Computed values

| crystal | system | method | remark | forward barrier [eV] | reverse barrier [eV] |
|---|---|---|---|---|---|
| regular arsenic-arsenic bond near the interface of Al2O3 with the arsenic-terminated (001) face of In0.5Ga0.5As | 1.2 Å into the In0.5Ga0.5As from interface 2, the lower As-terminated (001) face of In0.5Ga0.5As against Al2O3, total charge 0, reaction: among the atoms of As-As + HF, a step that breaks As-H, As-As and Al-F and forms As-As, As-H, Al-O, Al-F, O-Al and Al-F | DFT-HSE06 | one path at one site in one model; a more direct path may be much lower; not checked against measurements | 1.12 | 2.09 |